Computed values

[r2SCAN] amorphous InGaZnO4 cooled from the melt at 3 K/ps, O atom (bonded to 2 Ga and 2 Zn; 2.54 Å from the defect) at an O vacancy holding one H (charge +1; as H on metal; the missing O was bonded to 2 In, 1 Ga and 1 Zn; nearest metals In at 2.1 Å, Zn at 2.2 Å, Ga at 2.2 Å, In at 2.8 Å and Ga at 3.3 Å) (remark: not checked against measurements; a learned potential made the glass; includes a lasting rearrangement of the glass; without the cell's charged background, about 0.2 eV higher per unit of positive charge; with the core hole its sign may differ): ΔEB(O 1s, initial state) with respect to the pristine-film O average = 0.53 eV, ΔEB(O 1s, initial state) with respect to the same site in the defect-free cell = 0.49 eV